Simulation summary

We ran DFT (PBEsol) on MnSi4 (manganese silicide) (Im-3m) (on the lattice of MnGe4) and found that its total magnetic moment per atom is 0.45 Bohr magnetons per atom.
When CdIn4Sb4S (R3m) is calculated with PET-OMat-S (machine-learned potential), the formation enthalpy is -0.19 eV/atom.
When Al3PAs2 (I-4m2) is calculated with vdW-DF3-opt1, the formation enthalpy is -0.58 eV/atom.
When intermetallic Ti4TaCo3 (P4/mmm) is calculated with DFT (PBEsol), the lowest Γ-point phonon frequency excluding acoustic modes (imaginary reported as negative) is 68.11 cm^-1.
When intermetallic Zr2TiGa (P4/mmm) is calculated with DFT (PBEsol), the C13 is 90.86 GPa, the C33 is 167.4 GPa, the C44 is 88.99 GPa, the direction-averaged ωp is 3.906 eV, the free-carrier plasma energy in the ab plane is 4.031 eV and the Drude plasma energy ħω_p along the c axis is 3.645 eV.
When intermetallic LaRuSn3 (I4mm) is calculated with r2SCAN meta-GGA, the phonon-limited in-plane resistivity ρab at 300 K is 37.34 μΩ·cm, the phonon contribution to the c-axis resistivity at 300 K is 19.24 μΩ·cm, the electron-phonon coupling constant λ is 0.300 and the electron mean free path (EMFP) at 300 K is 8.412 nm.
We ran HSE06 hybrid DFT on CdSnSe2 (cadmium tin selenide) (P4/mmm) (on the lattice of CdPbSe2) and found that its lowest Γ-point phonon frequency excluding acoustic modes (imaginary reported as negative) is -45.11 cm^-1.
When Ca2Cd3Se4Te (Cm) (+2.25% uniaxial strain along [100]) is calculated with DFT (PBEsol), the lowest Γ-point phonon frequency excluding acoustic modes (imaginary reported as negative) is 34.77 cm^-1.
When TiMo2Nb3C3 (titanium molybdenum niobium carbide) (R3) is calculated with DFT (PBEsol), the bulk modulus B is 238 GPa.
When Sr2Ge3Al (P-6m2) is calculated with DFT (PBEsol), the direction-averaged ωp is 4.275 eV, the free-carrier plasma energy in the ab plane is 4.829 eV, the Drude plasma energy ħω_p along the c axis is 2.860 eV, the directionally averaged resistivity–mean free path product is 18.66 10⁻¹⁶ Ω m², the ρλ figure of merit for basal-plane transport is 15.13 10⁻¹⁶ Ω m² and the ρ0λ along c is 35.01 10⁻¹⁶ Ω m².
When intermetallic InGa2Zn (Pmmm) is calculated with DFT (PBEsol), the formation enthalpy is 0.05 eV/atom.
When Mg4GeSe5 (I4/m) is calculated with DFT (PBEsol), the hole eff. mass (directional harmonic avg.) is 0.214 m_e, the VRH shear modulus G is 41.97 GPa, the isotropic Young's modulus in the Voigt–Reuss–Hill (VRH) scheme is 103.7 GPa, the Poisson's ratio (Hill) is 0.235 and the polycrystalline longitudinal elastic wave velocity vl is 5.158 km s⁻¹.
When LiZn2GaO4 (lithium zinc gallium oxide) (I-42m) is calculated with PET-MAD-S 1.6 (machine-learned potential) (remark: without LO-TO splitting), the top zone-centre optical mode is 642 cm^-1.
We ran DFT-LDA on intermetallic YNi4Ga (Cmmm) and found that its electronic density of states near the Fermi level (within about 0.2 eV) is 0.510 states/eV per atom.
We ran r2SCAN meta-GGA on chalcopyrite CuGaTe2 (I-42d) (+1.5% uniaxial strain along [001], other dimensions held) (remark: without LO-TO splitting) and found that its top zone-centre optical mode is 202 cm^-1.
When Ta4ZrVN6 (P-6) is calculated with r2SCAN meta-GGA, the ρ(300 K) is 24.9 μΩ·cm.